Simulation summary

HfMoN<sub>2</sub> (space group C2/m) by PET-OMAD-S (machine-learned potential) -> E<sub>f</sub> -1.10 eV/atom